Calculated properties

At the r²SCAN on HSE06 geometries level, In on Sn's site next to Sb on Sn's site in rutile SnO2 (space group P42/mnm) (charge +1, spin 1/2, about Cs symmetry, nucleus: Sn with 6 O at 2.04 to 2.12 Å, 4.88 Å from the atom with the most spin, mean of 2 alike) (remark: the isotropic part lacks core polarization) shows an isotropic ¹¹⁹Sn hyperfine coupling constant A_iso of 23.8 MHz and a ¹¹⁹Sn dipolar hyperfine coupling T (A∥ = a_iso + 2T) of -0.36 MHz.